Calculations on anatase TiO2 with 1 Hf for Ti in 8 formula units ((001) film at +2% biaxial strain, space group P2, the ideal anatase cell's axes a ≤ b) with GGA-PBEsol (remark: not checked against measurements; the cell is polar, so this may be a frozen ferroelectric's response; includes local shifts around the defects) yield an ionic contribution to the polarization based on formal charges of 2.3 μC/cm2. With PBEsol on r²SCAN+rVV10 geometries, we obtain for a slab model of the orthorhombic Pbcn ZrO<sub>2</sub> (100) surface (free-standing, 6 cation layers) (indexed on a 5.0 × 5.6 × 5.2 Å cell, with 1 H2O taken up on each face per 29 Å² cell) (remark: not checked against measurements; the Pbcn crystal isn't quite a minimum) an energy measured from the monoclinic (P21/c) bulk and a reservoir of free H<sub>2</sub>O at 0 K of 385.6 meV per cation. With one-shot HSE06 on r²SCAN+rVV10 orbitals and geometries, we obtain for an isolated slab of 8 cation layers cleaved from bulk α-Al<sub>2</sub>O<sub>3</sub> (corundum, R-3c) along the (0001) plane (indexed on a 4.8 × 4.8 × 13.0 Å cell, with 3 H2O taken up on each face per 20 Å² cell) (remark: this method missed its lab check; sensitive to the arrangement of H; the k-mesh can miss a band edge) a depth of the bulk valence band maximum below the average of the two surface vacuum levels of 6.51 eV. With DD-RSH-CAM, we obtain for niobium incorporated on the magnesium sublattice (Nb<sub>Mg</sub>) in B1 MgO a Nb–O nearest-neighbour bond length for charge 0 of 2.21 angstrom and an off-centre displacement of the Nb atom at charge 0 of 0.00 angstrom. Calculations on gaseous ZrCpF (name: (cyclopentadienyl)fluorozirconium) with ωB97M-V//ωB97X-D3(BJ) (remark: not checked against measurements) yield a vertical ionization potential of 6.00 eV, an IE_ad of 5.94 eV and a VEA of 0.42 eV. With r²SCAN, we obtain for densified glassy SiO<sub>2</sub> with a single Al interstitial (charge +2, mean over cells' lowest sites) (remark: this method missed its lab check; the glass is a bond-switching model) a separation of the aluminum atom from its closest neighbor of 1.79 angstrom. Calculations on the gas-phase reaction TiEt4 + H2S → TiEt3(SH) + C2H6 with ωB97M(2)//PBE0-D3(BJ) (remark: not checked against measurements; the barrier from the reactants' complex may be much higher) yield an apparent enthalpy barrier of the single step at 298 K, relative to infinitely separated reactants of 28.1 kJ mol⁻¹. Calculations on gaseous RhO(OH) (name: hydroxooxorhodium) with B2GP-PLYP-D3(BJ)//ωB97X-D3(BJ) (remark: not checked against measurements; spin-contaminated) yield a vertical ionization potential of 9.98 eV, an IE_ad of 9.62 eV, a VEA of 1.95 eV and a negative-ion vertical detachment energy of 3.22 eV. Calculations on palladium incorporated on the silicon sublattice (Pd<sub>Si</sub>) in 3C-SiC (charge +2, no free-carrier scattering, 1e20 defects/cm³) with PBEsol (partly with r²SCAN force constants) + T-matrix and Boltzmann transport (remark: the same calculation in r2SCAN missed its lab check on dopants that give free carriers; from a small supercell, whose images affect the defect strongly) yield a mean phonon-defect scattering rate at 2 THz (mass perturbation only) of 0.75 ns⁻¹, a mean phonon-defect scattering rate at 3 THz (mass perturbation only) of 6.0 ns⁻¹, a mean phonon-defect scattering rate at 4 THz (mass perturbation only) of 42 ns⁻¹, a mean phonon-defect scattering rate at 6 THz (mass perturbation only) of 280 ns⁻¹, a mean phonon-defect scattering rate at 8 THz (mass perturbation only) of 78 ns⁻¹ and a mean phonon-defect scattering rate at 12 THz (mass perturbation only) of 60 ns⁻¹. Calculations on a Zn atom (neighbours O at 1.93, 1.95, 1.95 and 2.12 Å; H at 1.96 Å; nearest metal Zn at 2.98 Å; 1.96 Å from the defect) at interstitial H (charge 0; as H on metal; nearest metals Zn at 1.7 Å, Zn at 2.0 Å, Ga at 2.6 Å, Ga at 3.3 Å and In at 3.3 Å) in a-InGaZnO (In:Ga:Zn = 1:1:2) with r²SCAN (remark: a learned potential made the glass; the structure isn't a minimum in HSE06; the isotropic part lacks core polarization; this form is never the stable one in HSE06) yield a zinc-67 isotropic hyperfine constant of -36.9 MHz, a ⁶⁷Zn hyperfine coupling A<sub>xx</sub> (smallest-magnitude principal value) of -27.9 MHz, a ⁶⁷Zn HFC tensor principal value of intermediate magnitude of -39.2 MHz and a ⁶⁷Zn hyperfine tensor eigenvalue of greatest magnitude of -43.7 MHz. With r²SCAN, we obtain for the (312) twin boundary in MnP-type NiSi (remark: a lower structure may exist) a site-to-nucleus distance of the largest interstitial site of 2.18 angstrom. With r²SCAN+rVV10, we obtain for wurtzite AlN with Zn on 8.33% of the cation sites and Ti on 8.33% of the cation sites (stress-free, one quasi-random Al40Zn4Ti4N48 cell) a density (ρ) of 3.587 g cm⁻³, an effective polar phonon wavenumber perpendicular to c of 644 cm-1 and an effective IR-active phonon frequency for E ∥ c of 555 cm-1. With r²SCAN, we obtain for a Ga atom (bonded to 5 O; 3.81 Å from the defect) at an O vacancy (charge +2; the missing O was bonded to 3 Ga; nearest metals Ga at 2.6 Å, Ga at 2.8 Å, Ga at 2.8 Å, Ga at 3.0 Å and Ga at 3.2 Å) in amorphous Ga<sub>2</sub>O<sub>3</sub> (a-Ga<sub>2</sub>O<sub>3</sub>) (remark: such values missed their lab check; a learned potential made the glass; the sign means little, as η is near 1) a ⁷¹Ga QCC (C_Q) of 11.5 MHz and an EFG asymmetry parameter η of 0.90. Calculations on a surface O atom (bonded to 3 Ru, and to Zr of the adsorbate; 0.1 Å above the adsorbate-free surface's top heavy atom) beside intact adsorbed Zr(NMe2)4 on Ru(0001) surface with a 1/4 ML p(2×2) oxygen adlayer in hcp hollow sites (coverage 0.99 per nm²) with r²SCAN ΔSCF on r²SCAN+rVV10 geometries (remark: its lab check passed, but had no case like this) yield an O 1s core-level binding energy (CLBE, Fermi-level reference, aligned to one measured peak) of 530.39 eV. Calculations on rock salt AlN with Mg on 25% of the cation sites and Ta on 12.5% of the cation sites (stress-free, one quasi-random Al30Mg12Ta6N48 cell) with HSE06 on r²SCAN+rVV10 geometries (remark: not checked against measurements) yield a valence band edge relative to the wurtzite VBM, with levels aligned at the anions of -0.04 eV and a CBM offset from the wurtzite phase with alignment at the anions of -0.44 eV. Calculations on an O atom (bonded to 1 In and 2 Ga at 1.83 to 2.07 Å) in a-InGaO (In:Ga = 1:1) (defect-free, quenched sample 2) with LAK on r²SCAN geometries (remark: such values missed their lab check; a learned potential made the glass) yield a nuclear quadrupole coupling constant C_Q of ¹⁷O of 5.37 MHz.